Calculated properties

tetragonal ordered Mg0.5Cd0.5Pd (P4/mmm) was studied in DFT (r2SCAN), where its magnetic moment per atom equals 0.0 μB/atom.
orthorhombic Sc2TiPt3 (Immm) was studied in DFT (r2SCAN), where its magnetic moment per atom equals 0.0 μB/atom.
Within r²SCAN+rVV10, hexagonal KSnN (P63mc) is found to have a magnetic moment per atom of 0.0 μB/atom.
Sr2Y5As5 (R-3m) was studied in r²SCAN+rVV10, where its magnetic moment per atom equals 0.0 μB/atom.